Simulation summary

transition-state theory on rev-vdW-DF2//r2SCAN+rVV10 (no better than guessing on published processes) run on bare Mo(110) surface relative to amorphous SiO2 with 4.1 OH nm⁻², initial uptake of HfCl4 after the inhibitor (dimethylamino)trimethylsilane (100 Pa; a layer with a one-molecule gap in each cell wherever it stays), precursor at 10 Pa (remark: this method missed its lab check on sticking probabilities; first steps on ideal surfaces, not a film's selectivity; one patch of a glass that a learned potential made; the slab has a lower form; this approach missed its lab check on selectivity; uptake on Mo(110) may be too high; uptake on SiO2 may be too high) finished: log10 of the uptake rate on Mo(110) over that on SiO2 (150 °C) = 3.1, log10 of the uptake rate on Mo(110) over that on SiO2 (250 °C) = 3.4